Calculated properties

[DFT-HSE06] WCr, film, in (001) orientation,, about 12 Å thick, with Ta for the outermost W: density of electronic states g(E) within roughly 0.2 eV on either side of the Fermi level = 0.663 states/eV per atom
[DFT-PBEsol] CaMg2Cu2, film, in (010) orientation,, about 9 Å thick (on the ordered crystal's own axes), with Hg for the outermost Mg: average nearest-neighbor distance = 2.659 Å, thickness between the outermost atoms = 6.483 Å, distance from a substituent to the closest unsubstituted atom of the slab = 2.671 Å
[DFT-HSE06] tetragonal Ti3Ru (space group P4/mmm, No. 123) (remark: doubtful: it includes the strain energy of another functional's geometry): ΔHf = -0.4 eV/atom
[DFT-r2SCAN] tetragonal TaNb5Co4Cu2 (space group I4/mmm, No. 139): ΔHf = 0.1 eV/atom
[DFT-PBEsol] trigonal Hg2ZnSTe2 (space group P3m1, No. 156) (remark: without LO-TO splitting): top zone-centre optical mode = 294 1/cm
[DFT-PBEsol] rhombohedral TiAu3Zn3 (space group R-3, No. 148): polycrystalline shear wave velocity = 1.833 km s⁻¹, Debye temperature from elastic wave velocities = 241.5 K
[WC] tetragonal ordered InAs0.2Sb0.8 (space group I-4, No. 82), (100) surface plane, 5.1 Å film (remark: doubtful: it includes the strain energy of another functional's geometry): surface energy per unit area = 0.7 J/m2
[SOGGA11] monoclinic HfGe3O8 (space group P2/m, No. 10), Ag_{Ge} (site 2 of 2), 1 in 12 (remark: doubtful: it includes the strain energy of another functional's geometry): substitution energy E_sub = 6.7 eV